* Zn_6 cluster on the clean InP(110) surface, no reaction with the surface: rev-vdW-DF2 (remark: the same calculation in r2SCAN+rVV10 missed its lab check; the flat form isn't level) energy of the heaped or upright form less the flat-lying form 0.05 eV
* 3-atom In cluster on TiN(111) terminated by a complete NH layer at the positions of the next N layer, no reaction with the surface: r2SCAN+rVV10 (remark: this method missed its lab check; an idealized termination) energy of the heaped or upright form less the flat-lying form 0.22 eV
* ZnO(10$\bar{1}$0)-supported Bi_4 (clean surface, wurtzite phase), no reaction with the surface: HSE06+D3(BJ)//r2SCAN+rVV10 (remark: the same calculation in r2SCAN+rVV10 missed its lab check) energy of the heaped or upright form less the flat-lying form 0.22 eV
* adsorbed iridium cluster of 4 atoms on clean monoclinic WO$_3$(001), no reaction with the surface: r2SCAN+rVV10 (remark: this method missed its lab check) energy of the heaped or upright form less the flat-lying form 1.05 eV
* Zn_2 cluster on the clean ZrN(100) surface, no reaction with the surface: r2SCAN+rVV10 (remark: this method missed its lab check; the program warned about an electronic state; the heaped form may be barely stable, or a saddle) energy of the heaped or upright form less the flat-lying form 1.37 eV
* Pt_n (n = 2) on bare rutile-phase TiO$_2$(110), no reaction with the surface: HSE06+D3(BJ)//r2SCAN+rVV10 (remark: the same calculation in r2SCAN+rVV10 missed its lab check; the heaped form may be barely stable, or a saddle; depends on the slab's thickness) energy of the heaped or upright form less the flat-lying form 1.28 eV
* Fe_2 on hydroxylated m-HfO$_2$($\bar{1}$11) (2.3 terminal and 2.3 bridging OH groups per nm²), no reaction with the surface: HSE06+D3(BJ)//r2SCAN+rVV10 (remark: the same calculation in r2SCAN+rVV10 missed its lab check; may include a change of the surface itself) energy of the heaped or upright form less the flat-lying form 0.92 eV
* Mg_6 on unpassivated Si(100) p(2×2) (buckled-dimer reconstruction), no reaction with the surface: r2SCAN+rVV10 (remark: this method missed its lab check; may include a change of the surface itself; an atom lies within the surface) energy of the heaped or upright form less the flat-lying form 1.03 eV
* a 4-atom Bi cluster on hydroxylated α-Al2O3(0001), with 15.3 bridging OH per nm², unreacted with the surface: DFT (PBEsol) (remark: the same calculation in r2SCAN+rVV10 missed its lab check; the flat form isn't level) energy of the heaped or upright form less the flat-lying form -1.82 eV
* magnesium cluster containing 6 atoms, supported on platinum(111), no reaction with the surface: r2SCAN+rVV10 (remark: this method missed its lab check; a larger cell may hold a lower, longer shape; the program warned about an electronic state) energy of the heaped or upright form less the flat-lying form 1.69 eV
* a 6-atom Sb cluster on 4H-SiC(0001), with one H on each top Si atom, unreacted with the surface: r2SCAN+rVV10 (remark: this method missed its lab check; the flat form isn't level) energy of the heaped or upright form less the flat-lying form -1.93 eV
* Mn_3 cluster on the clean NiAl(110) surface, no reaction with the surface: r2SCAN+rVV10 (remark: this method missed its lab check) energy of the heaped or upright form less the flat-lying form 1.28 eV
* 6-atom Nb nanocluster on adsorbate-free beta-Si$_3$N$_4$(0001), no reaction with the surface: rev-vdW-DF2 (remark: the same calculation in r2SCAN+rVV10 missed its lab check; an atom lies within the surface; the surface is metastable, as it has a lower form; the flat form isn't level) energy of the heaped or upright form less the flat-lying form -0.34 eV
* a 2-atom Mn cluster on monolayer MoTe2, unreacted with the surface: HSE06+D3(BJ)//r2SCAN+rVV10 (remark: the same calculation in r2SCAN+rVV10 missed its lab check; an atom lies within the surface; rests on an intact structure that is metastable against reacting with the surface; its magnetic state differs between methods; the flat form isn't level) energy of the heaped or upright form less the flat-lying form 1.83 eV
* Fe_2 cluster on the clean GaAs(110) surface, no reaction with the surface: HSE06+D3(BJ)//r2SCAN+rVV10 (remark: the same calculation in r2SCAN+rVV10 missed its lab check; an atom lies within the surface; rests on an intact structure that is metastable against reacting with the surface; the flat form isn't level) energy of the heaped or upright form less the flat-lying form -0.37 eV
* Au_6 cluster on the clean RuO$_2$(110) surface, no reaction with the surface: DFT (PBEsol) (remark: the same calculation in r2SCAN+rVV10 missed its lab check; the slab's magnetism may be an artefact) energy of the heaped or upright form less the flat-lying form -0.18 eV
* tin cluster containing 5 atoms, supported on silver(111), no reaction with the surface: r2SCAN+rVV10 (remark: this method missed its lab check) energy of the heaped or upright form less the flat-lying form 0.72 eV
* bismuth cluster containing 4 atoms, supported on rhodium(111), no reaction with the surface: RPBE (remark: the same calculation in r2SCAN+rVV10 missed its lab check; a larger cell may hold a lower, longer shape) energy of the heaped or upright form less the flat-lying form 2.92 eV
* magnesium cluster containing 5 atoms, supported on iridium(111), no reaction with the surface: RPBE (remark: the same calculation in r2SCAN+rVV10 missed its lab check) energy of the heaped or upright form less the flat-lying form 0.98 eV
* a 5-atom Ni cluster on monolayer 1T-PtSe2, unreacted with the surface: rev-vdW-DF2 (remark: the same calculation in r2SCAN+rVV10 missed its lab check; rests on an intact structure that is metastable against reacting with the surface; the heaped form may be barely stable, or a saddle; the flat form isn't level) energy of the heaped or upright form less the flat-lying form 0.11 eV
* Bi_4/ML-WS$_2$ (ML = monolayer), no reaction with the surface: DFT (PBEsol) (remark: the same calculation in r2SCAN+rVV10 missed its lab check) energy of the heaped or upright form less the flat-lying form -1.90 eV
* Ni_2 adsorbed on TMS-functionalized α-cristobalite SiO$_2$(101) (2.4 O-TMS and 2.4 OH groups per nm²), no reaction with the surface: r2SCAN+rVV10 (remark: this method missed its lab check; an atom lies within the surface; rests on an intact structure that is metastable against reacting with the surface) energy of the heaped or upright form less the flat-lying form 0.46 eV
* Au_2/ML-MoSe$_2$ (ML = monolayer), no reaction with the surface: DFT (PBEsol) (remark: the same calculation in r2SCAN+rVV10 missed its lab check) energy of the heaped or upright form less the flat-lying form -0.23 eV
* a 6-atom In cluster on bare cubic TaN(100), distorted, unreacted with the surface: r2SCAN+rVV10 (remark: this method missed its lab check; the slab's magnetism may be an artefact; a soft, vacancy-free slab, unlike the real crystal) energy of the heaped or upright form less the flat-lying form 0.56 eV
* a 4-atom Re cluster on bare β-Mo2N(001), unreacted with the surface: RPBE (remark: the same calculation in r2SCAN+rVV10 missed its lab check; rests on an intact structure that is metastable against reacting with the surface) energy of the heaped or upright form less the flat-lying form 0.47 eV
* zinc cluster containing 3 atoms, supported on molybdenum(110), no reaction with the surface: r2SCAN+rVV10 (remark: this method missed its lab check) energy of the heaped or upright form less the flat-lying form 1.38 eV
* 4-atom Sn cluster on a single sheet of h-BN, no reaction with the surface: HSE06+D3(BJ)//r2SCAN+rVV10 (remark: the same calculation in r2SCAN+rVV10 missed its lab check) energy of the heaped or upright form less the flat-lying form 0.50 eV
* Sn_4 cluster on the clean TaC(100) surface, no reaction with the surface: RPBE (remark: the same calculation in r2SCAN+rVV10 missed its lab check) energy of the heaped or upright form less the flat-lying form 0.49 eV
* a 5-atom Mn cluster on bare RuAl(110), unreacted with the surface: r2SCAN+rVV10 (remark: this method missed its lab check; the slab's magnetism may be an artefact) energy of the heaped or upright form less the flat-lying form 2.00 eV
* Mg_4 on unpassivated Ge(100) p(2×2) (buckled-dimer reconstruction), no reaction with the surface: DFT (PBEsol) (remark: the same calculation in r2SCAN+rVV10 missed its lab check; an atom lies within the surface; may include a change of the surface itself; the flat form isn't level) energy of the heaped or upright form less the flat-lying form 0.98 eV
* iron cluster containing 5 atoms, supported on cobalt(0001), no reaction with the surface: RPBE (remark: the same calculation in r2SCAN+rVV10 missed its lab check) energy of the heaped or upright form less the flat-lying form 0.73 eV
* Mo_6 cluster on the clean IrO$_2$(110) surface, no reaction with the surface: r2SCAN+rVV10 (remark: this method missed its lab check; may include a change of the surface itself; a larger cell may hold a lower, longer shape; rests on an intact structure that is metastable against reacting with the surface; the thin slab distorts) energy of the heaped or upright form less the flat-lying form -0.08 eV